the MgAg<sub>2</sub>Cu(110) surface (Fm-3m) (6.7 Å thin film) was studied in r2SCAN, where its E<sub>surf</sub> equals 1.0 J m⁻². Within r²SCAN+SOC, the RuPtZnAl(110) surface (F-43m) (12.7 Å thin film) is found to have an E<sub>surf</sub> of 2.1 J m⁻². The (311) surface of fluorite-type PtSn2 (Fm-3m) (9.7 Å film) was studied in r2SCAN, where its E<sub>surf</sub> equals 0.8 J m⁻². the ordered CsCl<sub>0.75</sub>Br<sub>0.25</sub>(100) surface (I4/mmm) (10.5 Å thin film) was studied in PBEsol, where its E<sub>surf</sub> equals 0.1 J m⁻². Within PBEsol, the orthorhombic LuGaO<sub>3</sub>(100) surface (8.3 Å thin film) is found to have an E<sub>surf</sub> of 1.4 J m⁻². Within PBEsol, the Pd<sub>2</sub>CuAl(100) surface (I4/mmm) (10.0 Å thin film) is found to have an E<sub>surf</sub> of 1.8 J m⁻². Within HSE06, the Sc<sub>3</sub>Rh(100) surface (Pnma) (9.8 Å thin film) (remark: doubtful: it includes the strain energy of another functional's geometry) is found to have an E<sub>surf</sub> of 1.5 J m⁻². Within HSE12, the PdAuIn<sub>2</sub>(110) surface (P4/mmm) (7.0 Å thin film) (remark: doubtful: it includes the strain energy of another functional's geometry) is found to have an E<sub>surf</sub> of 0.6 J m⁻². Within PET-MAD-S 1.6 (machine-learned potential), the (10-10) surface of Ra2SrPo3 (P-3m1) (8.7 Å film) is found to have an E<sub>surf</sub> of 0.6 J m⁻². Within vdW-DF-cx, the BaRhIrSn<sub>2</sub>(100) surface (P4/nmm) (4.6 Å thin film) (remark: doubtful: it includes the strain energy of another functional's geometry) is found to have an E<sub>surf</sub> of 1.1 J m⁻². the YTi<sub>2</sub>Al<sub>4</sub>(100) surface (I4/mmm) (3.4 Å thin film) was studied in HISS (remark: doubtful: it includes the strain energy of another functional's geometry), where its E<sub>surf</sub> equals 1.9 J m⁻². The (110) surface of HfAuAg (P4/mmm) (9.9 Å film) was studied in MACE-MPA-0 (machine-learned potential), where its E<sub>surf</sub> equals 1.1 J m⁻². Within MS-PBEl, the AuAg<sub>2</sub>Sn(100) surface (I-4m2) (8.6 Å thin film) (remark: doubtful: it includes the strain energy of another functional's geometry) is found to have an E<sub>surf</sub> of 0.7 J m⁻². the Rh<sub>5</sub>Pt<sub>3</sub>(110) surface (P4/mmm) (5.7 Å thin film) was studied in PBEsol, where its E<sub>surf</sub> equals 2.6 J m⁻². The (010) surface of Rb2ZrCl4Br2 (C2/m) (7.2 Å film) was studied in PBEsol, where its E<sub>surf</sub> equals 0.1 J m⁻². Within r²SCAN+SOC, the AlB<sub>3</sub>As<sub>4</sub>(11-20) surface (R3m) (3.5 Å thin film) (remark: doubtful: it includes the strain energy of another functional's geometry) is found to have an E<sub>surf</sub> of 0.7 J m⁻². Within HSE03, the InHBr(001) surface (C2/m) (8.9 Å thin film) (remark: doubtful: it includes the strain energy of another functional's geometry) is found to have an E<sub>surf</sub> of 0.1 J m⁻². the La<sub>8</sub>Zn(110) surface (I4/mmm) (7.5 Å thin film) was studied in r2SCAN, where its E<sub>surf</sub> equals 0.7 J m⁻². the Sc<sub>4</sub>ZrRu<sub>5</sub>(110) surface (P4/mmm) (9.0 Å thin film) was studied in r²SCAN+SOC (remark: doubtful: it includes the strain energy of another functional's geometry), where its E<sub>surf</sub> equals 2.1 J m⁻². the LaYPdCu(110) surface (F-43m) (5.0 Å thin film) was studied in r²SCAN+SOC (remark: doubtful: it includes the strain energy of another functional's geometry), where its E<sub>surf</sub> equals 0.8 J m⁻². The (100) surface of YMoN3 (Ama2) (7.4 Å film) was studied in PBEsol, where its E<sub>surf</sub> equals 1.3 J m⁻². Within PBEsol+SOC, the Ra<sub>2</sub>LaOsO<sub>6</sub>(110) surface (Fm-3m) (6.1 Å thin film) (remark: not the ground state; doubtful: it includes the strain energy of another functional's geometry) is found to have an E<sub>surf</sub> of 1.1 J m⁻². Within HSE06, the Fe<sub>4</sub>Zn<sub>3</sub>(001) surface (I4/mmm) (10.0 Å thin film) (remark: doubtful: it includes the strain energy of another functional's geometry) is found to have an E<sub>surf</sub> of 1.0 J m⁻². the AuCu<sub>2</sub>(110) surface (I4/mmm) (8.6 Å thin film) was studied in MACE-MPA-0 (machine-learned potential), where its E<sub>surf</sub> equals 0.9 J m⁻².